First-principles data

r²SCAN predicts that Sn2Ge2SeTe3 [Cm] (uniaxial [001] strain of -1.5%) has a maximum first-shell Ge–neighbour separation r_max of 3.348 angstrom.